Computed values

r2SCAN+rVV10 predicts that CdAlSbTe [R3m] has a formation energy per atom of -0.4 eV per atom.
DFT (r2SCAN) gives Mn2Fe2PS3 [No. 38] a volume per atom of 16 A^3/atom.
DFT (r2SCAN) predicts that a (121)-oriented surface of AgGaSnSiP4 [No. 82] has a specific surface energy of 0.8 J m-2.
DFT (r2SCAN) gives Nd2PdPtO5 [Pna21] a formation energy per atom of -2.2 eV per atom.